When ZrPbO3 (space group Pnma) is calculated with DFT (r2SCAN), the volumetric mass density is 8.15 g/cm^3 and the crystal binding energy relative to isolated atoms is 6.10 eV per atom. In the lab, ZrPbO3 (Pbam) shows a density of 8.3 g/cm³.

When HfMgO3 (space group P63/mmc) is calculated with DFT (r2SCAN), the E_f is -3.30 eV per atom.

When Mn5Pb2O12 (space group P-1) is calculated with r2SCAN+rVV10, the shear elastic modulus is 37 GPa and the Young's modulus of elasticity is 96 GPa.

When MgAl6TcSi16O48 (space group P1) is calculated with r2SCAN+rVV10, the E_f is -2.79 eV per atom.

When Li5Ca4MgSiPN8 (space group Pm) is calculated with PBE0, the calculated lowest direct bandgap is 4.34 eV, the volumetric mass density is 2.89 g/cm^3 and the ΔE vs. competing phases is 24 meV/atom.

We ran hybrid DFT (HSE06) on Hf2N2Te (space group P63/mmc) and found that its calculated Eg is 0.00 eV.

We ran DFT (PBEsol) on Co2UB2 (102) (space group I4/mmm) (treated as non-magnetic) and found that its γ_surf is 2.63 J/m^2.

We ran hybrid DFT (HSE06) on WEuBaO5 (space group Pnma) and found that its calculated Eg is 1.26 eV.